compound; case; functional; remark; high-frequency dielectric constant along a; relative permittivity at optical frequencies for E ∥ b; electronic (ion-clamped) permittivity along c
Si-doped rutile TiO₂ (1 Si replacing Ti in 8 formula units); epitaxial (110) film fully strained on a SnO₂ substrate, P1 phase, parent rutile axes a ≤ b; GGA-PBEsol; "the same calculation in PBEsol on the r2SCAN+rVV10 structure missed its lab check; for one orientation of the dopants"; 5.83; 5.74; 6.26
perovskite phase of SrTiO₃; (001) film at +0.5% biaxial strain, space group Ima2, pseudocubic axes a ≤ b; GGA-PBEsol; "the same calculation in PBEsol on the r2SCAN+rVV10 structure missed its lab check; its symmetry isn't settled"; 6.05; 6.05; 6.23
Ruddlesden-Popper phase Sr₃Ti₂O₇; (001) film at +2% biaxial strain, space group Fmm2, the ideal Ruddlesden-Popper cell's axes a ≤ b; PBEsol on r2SCAN+rVV10 geometries; "this method missed its lab check; functionals give different space groups"; 5.32; 5.32; 5.24
rutile TiO2 with 2 Er for Ti and 1 O vacancy in 12 formula units; lowest arrangement found, stress-free, space group Pm, the ideal rutile cell's axes a ≤ b; PBEsol on r2SCAN+rVV10 geometries; "this method missed its lab check; the rutile cell can't hold a distortion that may lower it; its symmetry isn't settled"; 5.86; 5.86; 6.50
perovskite phase of BiScO₃; unstressed R3c structure, pseudo-cubic axes ordered a ≤ b ≤ c; PBEsol on r2SCAN+rVV10 geometries; this method missed its lab check; 6.14; 6.14; 6.14
perovskite phase of SrTiO₃; (001) film clamped to the lattice of SrIrO3, space group Ima2, pseudocubic axes a ≤ b; DFT-LDA; "the same calculation in PBEsol on the r2SCAN+rVV10 structure missed its lab check; its symmetry isn't settled"; 6.10; 6.10; 6.29
rutile TiO₂ with 2 Al_Ti and 1 V_O per 16-f.u. cell; (101) film held at 50% of the full epitaxial strain for a MoO₂ substrate, most favorable configuration found, space group P1, ideal rutile coordinate system; DFT-LDA; "the same calculation in PBEsol on the r2SCAN+rVV10 structure missed its lab check; the rutile cell can't hold a distortion that may lower it; for one orientation of the dopants"; 6.01; 6.16; 7.61
perovskite SrTiO3 with 4 Ba for Sr in 8 formula units; one quasi-random cell, (001) film clamped to the lattice of SrMoO3, space group Cc, pseudocubic axes a ≤ b; DFT-LDA; "the same calculation in PBEsol on the r2SCAN+rVV10 structure missed its lab check; for one orientation of the dopants"; 6.19; 6.19; 6.44
rutile TiO₂ with 2 La_Ti and 1 V_O per 8-f.u. cell; (001) film at a biaxial strain of -2%, lowest-energy atomic arrangement found, space group P1, ideal rutile basis with a ≤ b; GGA-PBEsol; "the same calculation in PBEsol on the r2SCAN+rVV10 structure missed its lab check; the rutile cell is partly reconstructed"; 4.97; 5.02; 5.38
Ruddlesden-Popper Ca3Ti2O7; (001) film at +2% biaxial strain, space group Cmc21, the ideal Ruddlesden-Popper cell's axes a ≤ b; PBEsol on r2SCAN+rVV10 geometries; this method missed its lab check; 5.29; 5.29; 5.17
perovskite phase of SrTiO₃; (001) film clamped to the lattice of SrNbO3, space group Ima2, pseudocubic axes a ≤ b; PBEsol on r2SCAN+rVV10 geometries; this method missed its lab check; 5.43; 5.43; 5.93
Ruddlesden-Popper phase Ca₂ZrO₄; Pbca phase, (001) film at a biaxial misfit strain of 0%, ideal RP parent-cell axes with a ≤ b; DFT-LDA; the same calculation in PBEsol on the r2SCAN+rVV10 structure missed its lab check; 4.23; 4.23; 4.11